{"compound": "CoSi2(111) (bare, Si-Co-Si termination)", "system": "surface Co atom (bonded to 7 Si, and to I of the adsorbate; 0.5 Å below the adsorbate-free surface's top heavy atom; one of 3 alike) beside reacted SiI4 (split into I2Si (on Co and Si) and 2 × I (on Co and Si)), coverage 0.91 per nm²", "method": "r²SCAN ΔSCF on r²SCAN+rVV10 geometries", "remark": "its lab check passed, but had no case like this; its calibration, in a metal, may not carry over; other products may be lower", "core-level Co 2p3/2 binding energy (from the Fermi level, calibrated to one measured line) [eV]": 778.42}
{"compound": "bare monoclinic ZrO2(-111)", "system": "Co atom (bonded to 7 C, and to Zr of the surface) of intact adsorbed CoCp(CO)2, coverage 0.75 per nm²", "method": "HSE06 ΔSCF on r²SCAN+rVV10 geometries", "remark": "its lab check passed, but had no case like this; its calibration, in a metal, may not carry over; less sure, as electrons probably drifted into a level that the hole pulls down; less sure for a transition metal in a compound", "core-level Co 2p3/2 binding energy (from the vacuum level of the adsorbate-free surface, calibrated to one measured line) [eV]": 785.17}
{"compound": "pristine Co(0001)", "system": "surface Co atom (bonded to 9 Co, and to F of the adsorbate; 0.2 Å above the adsorbate-free surface's top heavy atom; one of 2 alike) beside intact adsorbed HfF4, coverage 1.19 per nm²", "method": "PBEsol ΔSCF on r²SCAN+rVV10 geometries", "remark": "its lab check passed, but had no case like this; its calibration, in a metal, may not carry over; about the mean of a spin-split line", "core-level Co 2p3/2 binding energy (from the Fermi level, calibrated to one measured line) [eV]": 778.22}
{"compound": "(0001)-oriented β-Si3N4 with surface concentrations of 6.0 × 10¹⁴ NH2/cm² and 6.0 × 10¹⁴ NH/cm²", "system": "Co atom (in a molecule with no bond to the surface; bonded to 5 C and Co; one of 2 alike) of intact adsorbed dicobalt hexacarbonyl tert-butylacetylene, coverage 0.67 per nm²", "method": "r²SCAN ΔSCF on r²SCAN+rVV10 geometries", "remark": "its lab check passed, but had no case like this; its calibration, in a metal, may not carry over; less sure, as electrons probably drifted into a level that the hole pulls down; less sure for a transition metal in a compound", "core-level Co 2p3/2 binding energy (from the vacuum level of the adsorbate-free surface, calibrated to one measured line) [eV]": 785.86}
{"compound": "bare Cu(100)", "system": "Co atom (in C6H5CoO; bonded to 6 C, and to 4 Cu of the surface) of the adsorbed product of the step CoCp(CO)2 → Co(C5H5)(CO)* + CO*, coverage 0.99 per nm²", "method": "PBEsol ΔSCF on r²SCAN+rVV10 geometries", "remark": "its lab check passed, but had no case like this; its calibration, in a metal, may not carry over; the product may have lower forms; less sure for a transition metal in a compound", "core-level Co 2p3/2 binding energy (from the Fermi level, calibrated to one measured line) [eV]": 778.74}